formula & theory & remark & surface energy per unit area [J m⁻²] \\
\hline
(211) L21 ScPd$_2$Al surface & LDA & perhaps lowered by a distortion & 1.77 \\